crystal	space group	case	theory	remark	result
HfTiNb2C2N2	P3m1, No. 156	+2% uniaxial strain along [11-20]	DFT-r2SCAN	-	a-axis lattice constant 3.075 angstrom; lattice parameter c 10.67 angstrom; crystal density 8.711 g/cm3; mean nearest-neighbour distance 2.189 angstrom; minimum distance from Hf to its nearest neighbors 2.225 angstrom; largest Hf–ligand distance in the first coordination shell 2.292 angstrom
Zn2SSe	-	sheet	DFT-HSE06	doubtful	ionization energy 5.25 eV
edgarbaileyite (Hg6Si2O7)	-	-2% biaxial strain in the (010) plane	PBE+D3(BJ)	-	calculated bandgap energy 1.56 eV
CaCuAlSb2	P3m1	-0.75% biaxial strain in the (0001) plane	vdW-DF-C09	-	mean atomic volume 25.4 Å³/atom